Simulation summary

r²SCAN predicts that oxygen vacancy with 2 incorporated fluorine atoms near the interface of amorphous SiO2 on amorphous InGaZnO4 (2.2 Å into the amorphous InGaZnO4 from interface 2) (remark: one site in one model; not checked against measurements) has a binding energy of 2 F relative to free atoms (positive = bound), in charge state 0 before and after of 9.55 eV.

HISS predicts that oxygen vacancy with 2 incorporated fluorine atoms near the interface of amorphous Al2O3 on amorphous InGaZn4O7 (6.4 Å into the amorphous InGaZn4O7 from interface 1) (remark: one site in one model; a lower structure may be missing; not checked against measurements) has a binding energy of 2 F relative to free atoms (positive = bound), with the Fermi level at the valence band maximum of amorphous InGaZn4O7 of 4.17 eV and an energy released on binding 2 free F atoms, for E_F at mid-gap of amorphous InGaZn4O7 of 7.57 eV.